Computed values

crystal & space group & system & theory & shortest Mn–Te bond length, q = 0 [Å] & displacement of Mn from the lattice site in charge state 0 [Å] \\
\hline
α-GeTe & R3m, #160 & Mn incorporated on the Ge sublattice (MnGe) & HSE06 & 2.85 & 0.14 \\